Calculated properties

freestanding (001)-oriented tetragonal HfO₂ (P42/nmc) thin film with a thickness of 4 cation layers, planes indexed using lattice constants 3.6, 3.6, 5.2 Å, after adsorption of 2 H₂O on each face of the 25 Å² cell
functional: r2SCAN+rVV10
remark: not checked against measurements; the film left that phase as it relaxed, and what it became depends on the search
mean QTAIM charge of the cations in cation plane 1 from the surface (top and bottom averaged): 2.65 e
mean QTAIM charge of the cations in cation plane 2 from the surface (top and bottom averaged): 2.66 e

substrate-free Hf₀.₅Zr₀.₅O₂ film 5 cation layers thick, cut parallel to the (211) plane of the antipolar Pbca crystal, hkl relative to a 10.0 Å × 5.2 Å × 5.1 Å cell, alternating Hf and Zr cation planes, unpassivated
functional: r2SCAN+rVV10
remark: not checked against measurements
average net cation charge from Bader analysis in cation layer 1, counted from the termination with the higher vacuum level: 2.64 e
average net cation charge from Bader analysis in cation layer 2, counted from the termination with the higher vacuum level: 2.67 e
average net cation charge from Bader analysis in cation layer 3, counted from the termination with the higher vacuum level: 2.67 e
average net cation charge from Bader analysis in cation layer 4, counted from the termination with the higher vacuum level: 2.67 e
average net cation charge from Bader analysis in cation layer 5, counted from the termination with the higher vacuum level: 2.64 e

a free-standing (010) film of 6 cation layers cut from polar orthorhombic (Pca21) ZrO2, polar axis c, with 2 H2O taken up on each face per 27 Å² cell
functional: r2SCAN+rVV10
remark: not checked against measurements
mean QTAIM charge of the cations in cation plane 1 from the surface (top and bottom averaged): 2.69 e
mean QTAIM charge of the cations in cation plane 2 from the surface (top and bottom averaged): 2.68 e
mean QTAIM charge of the cations in cation plane 3 from the surface (top and bottom averaged): 2.68 e